B2Ga2Al3P7 (space group R3m) by PBEsol -> calculated band gap 0.89 eV
LiNbO3-type MgSiO3, at 4.5 GPa by HSE06 -> calculated band gap 7.81 eV; vs observed: MgSiO3 (enstatite, Pbca) at ambient pressure: band gap 8.8 eV (300 K, normal-incidence specular reflectance)